Computed values

[evGW0 from r2SCAN] ordered Ga0.2Al0.8Sb (Imm2): least direct gap by evGW0 = 2.00 eV [measured: Ga0.2Al0.8Sb (alloy, F-43m): band gap = 1.49 eV (300 K, cast ingot, p-type 8.6e17 to 2.8e18 cm-3, optical)]